First-principles data

Calculations on RuIr2Te6 in C2/m with r²SCAN yield a L* (CIELAB colour) of 77, a redness (a*) of -1, a CIELAB b* of 0.00 and a chroma in the CIE L*a*b* colour space of 1.

Calculations on Zr3PtN in Cmcm with r²SCAN yield a bulk modulus K of 179 GPa.